DFT results

Al2GaN4Sc (space group No. 65), substitutional silicon on the gallium site, 1 in 4 by r2SCAN => unit-cell parameter a 5.955 Å, b lattice parameter 8.374 Å, c-axis length 2.968 Å, average distance from the dopant site to its 6 nearest neighbors 1.937 Å, atomic volume change ΔΩ/Ω0 -1.758 %
NbNi2TiZn2, (10-10) thin film, about 15 Å thick, with Pd for the outermost Ni by r2SCAN => E_vac − EF 4.73 eV
Rb2KCu3As2 (space group R-3m), neutral K-on-Rb antisite, 32-atom cell, from the pure elements by PET-MAD-S 1.6 (machine-learned potential) => formation energy -0.16 eV
AsCoNi (space group No. 216) by HSE03 => DOS near EF (about ±0.2 eV) 0.453 states/eV per atom, Fermi velocity averaged over the Fermi surface 4.012 10⁵ m/s
Mn3Rh, (111) thin film, about 8 Å thick, with Fe for the outermost Mn by PBEsol (remark: doubtful) => average nearest-neighbor distance 2.429 Å, vertical distance between the top and bottom atoms 6.279 Å, first-neighbor distance from a substitutional site to the film's host atoms 2.407 Å
AgCuGeS3 (space group No. 1) by BEEF-vdW (remark: doubtful: it includes the strain energy of another functional's geometry) => Cu2GeS3–Ag2GeS3 mixing energy (Imm2 endmembers as reference) 0.139 meV atom⁻¹
Cs2F6Tc (space group No. 164), neutral native fluorine interstitial, 27-atom cell, from the pure elements by PBEsol => formation energy -2.12 eV
Rb2PdI6 (space group Fm-3m), Ba substituting for Rb, 1 in 8 by LDA (remark: doubtful) => substitutional energy -2.76 eV
Ge2Sc (space group No. 63) by BEEF-vdW => DOS near EF (about ±0.2 eV) 0.407 states/eV per atom
Ag3Se3Sr (space group No. 148), neutral native strontium interstitial, 28-atom cell, from the pure elements by PBEsol => formation energy -5.04 eV
Cd5SSe2Te2 (010) (space group No. 8), 4.4 Å film by r2SCAN => electron affinity χ 3.50 eV
Ga5AlSn (space group P4/mmm), In substituting for Sn, 1 in 4 by r2SCAN => DOS near EF (about ±0.4 eV) 0.363 states/eV per atom
TlO3Br (space group R3m) by r2SCAN => mean atomic volume 17.8 Å³ per atom
CGeSi (space group No. 119), substitutional gallium on the silicon site, 1 in 10 by SCAN+rVV10 => DOS near EF (about ±0.4 eV) 0.103 states/eV per atom
Al6Ca4O13 (space group No. 217), substitutional nickel on the aluminum site, 1 in 12 by rMS-RPBEl => M_tot per cell 3 μB, largest on-site spin moment 1.982 μB
Ti3W (space group No. 63) by r2SCAN => formation energy 0.06 eV atom⁻¹
MgLaSb2 (space group P4/nmm) by BLYP => DOS near EF (about ±0.4 eV) 0.459 states/eV per atom
Al3Ta2 (100) (space group No. 43), 4.6 Å film by r2SCAN => average nearest-neighbor distance 2.715 Å, slab thickness between the outermost nuclei 3.413 Å, minimum interatomic distance 2.686 Å
Mg5O6Zn (space group No. 155), substitutional phosphorus on the oxygen site (site 1 of 3), 1 in 24 by HSE06 => calculated energy gap between occupied and unoccupied states 1.557 eV, M_tot per cell 1 μB, largest on-site spin moment 0.334 μB
ClEuH (space group No. 129) by r2SCAN => largest on-site spin moment 6.577 μB
CoNi2RuSi8 (space group No. 139), neutral ruthenium-on-silicon antisite (site 1 of 2), 24-atom cell by PBEsol (remark: doubtful: it relaxed to a cell whose proportions differ from the given one's by over 8%) => DOS near EF (about ±0.4 eV) 0.316 states/eV per atom
Au4La (space group No. 139) by PBEsol => DOS near EF (about ±0.2 eV) 0.366 states/eV per atom, G_VRH 19.37 GPa, Young's modulus E in the Hill approximation 55.04 GPa, C11 158.8 GPa, C12 112.7 GPa, C13 86.81 GPa
Al4Ni3Ru2Ti (110) (space group No. 99), 8.4 Å film by PBEsol => surface energy γ 2.08 J m⁻²
Cu2GaAsSe4 (space group I-42m), (100) surface, 14.2 Å film by HSE06 => calculated bandgap energy 0.37 eV
Sr2AgO2Br (space group R-3m), Pb substituting for Ag, 1 in 4 by CAM-B3LYP (remark: doubtful) => calculated maximum gap around the Fermi energy 3.337 eV
Co7V (space group No. 187), substitutional iron on the cobalt site (site 2 of 3), 1 in 21 by r2SCAN (remark: doubtful) => DOS near EF (about ±0.4 eV) 0.828 states/eV per atom, spin polarization around the Fermi energy -62.27 %, M_tot per cell 27.89 μB, largest on-site spin moment 2.722 μB
ZnAlAsSe (space group R3m), (11-20) surface, 8.0 Å film by LAK => ionization energy 5.92 eV
Cu5GePd6 (space group No. 65) by BEEF-vdW => DOS near EF (about ±0.4 eV) 0.275 states/eV per atom
AlGa2Li3S6 (space group No. 8) by HSE06 => formation energy -1.07 eV atom⁻¹
Se3Zr (space group No. 11), substitutional tin on the selenium site (site 2 of 3), 1 in 24 by vdW-DF-C09 (remark: doubtful: it includes the strain energy of another functional's geometry) => substitutional energy 0.08 eV
C2SiV3 (space group No. 194), substitutional aluminum on the silicon site, 1 in 8 by LDA => DOS near EF (about ±0.4 eV) 0.669 states/eV per atom
CoAl (space group P3m1), (11-20) surface, 4.0 Å film by r2SCAN => DOS near EF (about ±0.2 eV) 0.519 states/eV per atom, spin polarization around the Fermi energy -15.95 %, largest on-site spin moment 1.975 μB